Computed values

amorphous SiO2 with 4.1 OH per nm², reaction Ru(tmm)(CO)3 → Ru(tmm)(CO)2* + CO (Ru(tmm)(CO)3 = tricarbonyl(trimethylenemethane)ruthenium) at a full inhibitor layer of butyltrihydroxysilane (bound by Si(nBu)(OH)3 + H* → SiC4H11O2* + H2O; 2.8 per nm²), 1.45 nm² cell, gas at 10 Pa by transition-state theory on rev-vdW-DF2//r2SCAN+rVV10 (remark: not checked against measurements; from a constrained structure, not a true saddle; one patch of a glass that a learned potential made; the final products' energy is unknown; the slab has a lower form; with estimated vibrations) => log10 of the net rate per site in s⁻¹ at 150 °C, ignoring competing reactions -37.8, log10 of the net rate per site in s⁻¹ at 250 °C, ignoring competing reactions -30.9, log10 of the net rate per site in s⁻¹ at 350 °C, ignoring competing reactions -26.2